DFT results

Task: estimate the PBEsol ΔSCF on r2SCAN+rVV10 geometries result for a surface O atom (bonded to H and Si, and to Hf of the adsorbate; donating an H bond to Br; 0.3 Å below the adsorbate-free surface's top heavy atom) beside intact adsorbed HfBr4 on α-cristobalite SiO₂(101) slab with single (Q3) silanols at a coverage of 4.9 nm⁻² (adsorption density 0.61 nm⁻²) (remark: its lab check passed, but had no case like this).
Answer: O 1s core-level binding energy (CLBE, from the surface's pre-adsorption vacuum level, aligned to one measured peak) 538.88 eV and O 1s binding energy shift relative to the substrate peak 0.93 eV